Simulation summary

- Lu2ZrO5 in C2/c, (11-2) surface: DFT-r2SCAN VBM depth below vacuum 6.48 eV
- monoclinic SrSeO₄(011) surface in P2₁/c: r2SCAN+rVV10 VBM depth below vacuum 7.61 eV